{"formula": "tetragonal strontium titanium trioxide", "sg": "No. 140", "case": "vacancy–vacancy defect pair (VO–VTi), charge -2, on the O site with 2 Ti at 1.96 Å and 4 Sr at 2.67 to 2.85 Å", "xc": "r²SCAN", "remark": "such values missed their lab check, which had only other elements", "initial-state Sr 3d core-level binding-energy shift relative to the perfect crystal (single atom 2.9 Å from the defect center, lower value of the 2 inequivalent sites at that distance) [eV]": -0.13, "initial-state Sr 3d core-level binding energy shift relative to the pristine crystal for an atom 2.9 Å from the defect center (higher value of 2 inequivalent site types at that distance) [eV]": -0.06, "initial-state Sr 3d core-level binding-energy shift relative to the perfect crystal (single atom 3.0 Å from the defect center, lower value of the 2 inequivalent sites at that distance) [eV]": -0.09, "initial-state Sr 3d core-level binding energy shift relative to the pristine crystal for an atom 3.0 Å from the defect center (higher value of 2 inequivalent site types at that distance) [eV]": 0.03, "initial-state Ti 2p BE shift vs. pristine bulk (one atom, 3.0 Å from defect center) [eV]": -0.42, "ΔE_B(Sr 3d) relative to the perfect crystal (initial state, mean of 2 atoms 3.8 Å from the defect centre) [eV]": 0.12}